{"formula": "dissociation of adsorbed MoO2Cl2 into adsorbed MoO2Cl and Cl on CH3-precovered Mo(321) (7.2 CH3 per nm²)", "case": "1.11 nm² cell", "xc": "harmonic transition-state theory on r2SCAN+rVV10//rev-vdW-DF2", "remark": "the same calculation in rev-vdW-DF2 missed its lab check on clean surfaces' barriers; the layer rearranges into a higher form than its reference, and a lower one may exist; the barrier may be too high, as the path starts above the reactants' lowest state; the search may have missed a lower arrangement of the layer; no saddle was found on the path; may be too fast, as any rise to the separated fragments isn't counted", "base-10 logarithm of the forward reaction rate constant in s⁻¹ at 200 °C": 8.7, "base-10 logarithm of the forward reaction rate constant in s⁻¹ at 300 °C": 9.7, "base-10 logarithm of the forward reaction rate constant in s⁻¹ at 400 °C": 10.3}